When B on Si's site next to Pt on Si's site in diamond cubic Si (space group Fd-3m) (charge 0, spin 1/2, about C3v symmetry, nucleus: Si with 4 Si at 2.36 to 2.37 Å, 5.77 Å from the atom with the most spin, mean of 3 alike) is calculated with DD-PBE0 on HSE06 geometries (remark: the isotropic part lacks core polarization), the ²⁹Si Fermi contact term is -5.31 MHz and the axial component b of the ²⁹Si hyperfine tensor (A∥ = a + 2b) is -1.40 MHz.
When a native silicon interstitial in 3C-silicon carbide (3C polytype, charge +1, spin 1/2, about Cs symmetry, nucleus: Si with 3 C at 1.75 to 1.95 Å and 4 Si at 2.14 to 2.48 Å, part of the defect and with the most spin) is calculated with DFT-HSE06 (remark: this charge is never the stable one; the state is in doubt; the isotropic part lacks core polarization), the ²⁹Si Fermi contact term is -582 MHz and the axial component b of the ²⁹Si hyperfine tensor (A∥ = a + 2b) is -47.9 MHz.
When a defect pair of a fluorine interstitial and a substitutional germanium impurity at the silicon site in α-quartz silicon dioxide (space group P3₂21, No. 154) (charge 0, spin 1/2, about C1 symmetry, nucleus: Si with 4 O at 1.60 to 1.67 Å, 1.67 Å from the atom with the most spin) is calculated with DD-PBE0 on HSE06 geometries (remark: HSE06, which gave the structure, may spread the hole too far; the isotropic part lacks core polarization), the ²⁹Si Fermi contact term is 29.6 MHz and the axial component b of the ²⁹Si hyperfine tensor (A∥ = a + 2b) is -0.64 MHz.
We ran r²SCAN on HSE06 geometries on a substitutional manganese impurity at the silicon site in beta-silicon nitride (space group P6₃/m, No. 176) (charge -2, spin 5/2, about Cs symmetry, nucleus: Si with 4 N at 1.64 to 1.75 Å, 3.1 Å from the atom with the most spin) (remark: the isotropic part lacks core polarization) and found that its ²⁹Si Fermi contact term is -3.11 MHz and its axial component b of the ²⁹Si hyperfine tensor (A∥ = a + 2b) is -0.42 MHz.
When N on O's site next to a vacancy of O in Si2N2O (space group Cmc21) (charge 0, spin 1/2, about Cs symmetry, nucleus: Si with 1 O at 1.62 Å and 3 N at 1.72 to 1.73 Å, 3.85 Å from the atom with the most spin, mean of 2 alike) is calculated with DFT-HSE06 (remark: the isotropic part lacks core polarization), the ²⁹Si Fermi contact term is 1.31 MHz and the axial component b of the ²⁹Si hyperfine tensor (A∥ = a + 2b) is -0.30 MHz.
When a substitutional nitrogen impurity at the silicon site in zinc blende SiGe (space group F-43m, No. 216) (an ordered alloy, charge 0, spin 1/2, about Td symmetry, nucleus: Si with 4 Ge at 2.40 to 2.42 Å, 6.2 Å from the atom with the most spin, mean of 12 alike) is calculated with DD-PBE0 on HSE06 geometries (remark: the isotropic part lacks core polarization), the ²⁹Si Fermi contact term is -12.5 MHz and the axial component b of the ²⁹Si hyperfine tensor (A∥ = a + 2b) is -0.65 MHz.